Simulation summary

We ran M06-SX on CuInSi2O6 (R3, no. 146) (ε_biax = -0.5% in the (0001) plane) and found that its theoretical direct gap Eg,dir is 3.209 eV. We ran DFT-PBEsol on Sr4SbAsBr2 (I-4m2, no. 119) and found that its theoretical direct gap Eg,dir is 0.996 eV. When CTe2 (Cmce) is calculated with PBEsol+D3, the theoretical direct gap Eg,dir is 1.369 eV. We ran hybrid DFT (HSE06) on the thallium copper indium chloride TlCu2InCl6 (R-3, no. 148) (-2.25% uniaxial strain parallel to [11-20]) and found that its theoretical direct gap Eg,dir is 2.884 eV, its strain energy is 0.805 meV per atom and its uniaxial stress σ (positive in tension) is -0.372 GPa. We ran optB88-vdW on the strontium calcium yttrium oxide SrCaY4O8 (Amm2, no. 38) (ε_biax = -2.4% in the (001) plane) and found that its theoretical direct gap Eg,dir is 3.033 eV. When the indium aluminum gallium phosphide In6Al3GaP10 (Pm, no. 6) (-4.5% (100) biaxial strain, out-of-plane dimension fixed) is calculated with hybrid DFT (HSE06), the theoretical direct gap Eg,dir is 1.804 eV, the hole eff. mass (directional harmonic avg.) is 0.285 mₑ, the strain energy is 59.57 meV per atom and the ⟨σ∥⟩ (tension positive) is -9.877 GPa. We ran hybrid DFT (HSE06) on Cd4Zn4Se7Te (P3m1, no. 156) (+4.5% shear, axes [11-20] and [0001]) and found that its theoretical direct gap Eg,dir is 0.739 eV, its strain energy is 2.792 meV per atom and its σ_shear is 0.738 GPa. We ran PBE0@PBE on the yttrium hafnium zirconium oxide Y4HfZr3O14 (R-3m, no. 166) (ε_biax = -3% in the (0001) plane) and found that its theoretical direct gap Eg,dir is 5.243 eV. We ran hybrid DFT (HSE06) on the strontium tungsten oxide SrWO4 (I41/amd, no. 141) and found that its theoretical direct gap Eg,dir is 6.163 eV, its Hill shear modulus is 23.55 GPa, its Young's modulus (Voigt–Reuss–Hill average) is 62.94 GPa, its C11 is 123.5 GPa, its C12 is 21.39 GPa and its C13 is 37.99 GPa. When the strontium calcium magnesium chloride Sr2CaMgCl8 (Cmmm, no. 65) is calculated with PBEsol+D3(BJ), the theoretical direct gap Eg,dir is 4.704 eV. When Na2Li4Ac2BiSb3 (Cm, no. 8) is calculated with hybrid DFT (HSE06), the theoretical direct gap Eg,dir is 0.783 eV. We ran M06-HF on CuAlSiTe4 (I-4, no. 82) and found that its theoretical direct gap Eg,dir is 6.901 eV.